Simulation summary

Y2MgMnC [P4/mmm]
functional: r²SCAN
Vzz at the Mn nucleus: -16.3 ×10²¹ V/m²
asymmetry parameter η of the Mn EFG tensor: 0.00
magnitude of the Mn quadrupole coupling constant: 130 MHz
highest NQR transition frequency for Mn: 39.0 MHz
Vzz at the C nucleus: -1.31 ×10²¹ V/m²
asymmetry parameter η of the C EFG tensor: 0.00

FePTe [P21/c]
functional: r²SCAN
Vzz at the Fe nucleus: 4.02 ×10²¹ V/m²
asymmetry parameter η of the Fe EFG tensor: 0.74
Vzz at the P nucleus: -8.62 ×10²¹ V/m²
asymmetry parameter η of the P EFG tensor: 0.85
Vzz at the Te nucleus: 13.8 ×10²¹ V/m²
asymmetry parameter η of the Te EFG tensor: 0.53

NaInHfCl6 [P-31c]
functional: r²SCAN+rVV10
Vzz at the Na nucleus: 0.21 ×10²¹ V/m²
asymmetry parameter η of the Na EFG tensor: 0.00
magnitude of the Na quadrupole coupling constant: 0.524 MHz
highest NQR transition frequency for Na: 0.262 MHz
Vzz at the In nucleus: 0.111 ×10²¹ V/m²
asymmetry parameter η of the In EFG tensor: 0.00

ScZr2Sb2 [P4/mbm]
functional: r²SCAN
Vzz at the Sc nucleus: -1.98 ×10²¹ V/m²
asymmetry parameter η of the Sc EFG tensor: 0.00
magnitude of the Sc quadrupole coupling constant: 10.5 MHz
highest NQR transition frequency for Sc: 2.26 MHz
Vzz at the Zr nucleus: -5.86 ×10²¹ V/m²
asymmetry parameter η of the Zr EFG tensor: 0.10